DFT results

Calculations on an O vacancy with added F near the interface of amorphous ZrO2 on amorphous Al2O3 (0.1 Å into the amorphous Al2O3 from interface 1) with DFT-HSE06 (remark: one site in one model; not checked against measurements) yield a binding energy (positive if bound) relative to interstitial F 5.5 Å into the amorphous Al2O3, Fermi level at the CBM of amorphous ZrO2 of -0.12 eV.